Simulation summary

A surface Ru atom (bonded to 3 H and 9 Ru, and to C of the adsorbate; level with the adsorbate-free surface's top heavy atom) beside reacted C2H2 (turned into C2H3 (with H from the slab, on Ru)) on Ru(0001) with 1 ML of H in fcc sites (adsorbed at a surface density of 0.99 × 10¹⁴ per cm²) was studied in PBEsol ΔSCF on r²SCAN+rVV10 geometries (remark: other products may be lower), where its Ru 3d5/2 core-electron binding energy (CEBE) from E_F on a scale anchored to one measured line equals 279.89 eV and its Ru 3d5/2 binding energy shift relative to the substrate peak equals -0.10 eV. Within PBEsol ΔSCF on r²SCAN+rVV10 geometries, a surface Ru atom (bonded to 6 Al and 4 Ru, and to N of the adsorbate; level with the adsorbate-free surface's top heavy atom; one of 2 alike) beside intact adsorbed NH on clean RuAl(110) surface (adsorbed at a surface density of 1.00 × 10¹⁴ per cm²) (remark: its lab check passed, but had no case like this; its calibration, in a metal, may not carry over) is found to have a Ru 3d5/2 core-electron binding energy (CEBE) from E_F on a scale anchored to one measured line of 279.02 eV.